Computed values

We ran rev-vdW-DF2 on the SiH3CH3/NiSi(111) adsorption system (Ni/Si-terminated, 8.6 CO/nm² preadsorbed) (simulation cell of 1.16 nm² in the surface plane) (remark: the surface itself rearranges) and found that its C-H bond length of the adsorbed species is 1.10 Å, its C-Si bond length of the adsorbed species is 1.87 Å and its largest Si-H bond length inside the adsorbate is 1.51 Å.
When SiH3CH3* on Si-terminated IrSi(011) (b < a < c) at a preadsorbed Si coverage of 7.6 nm⁻² (simulation cell of 1.57 nm² in the surface plane) is calculated with rev-vdW-DF2, the C-H bond length of the adsorbed species is 1.10 Å, the C-Si bond length of the adsorbed species is 1.88 Å and the largest Si-H bond length inside the adsorbate is 1.51 Å.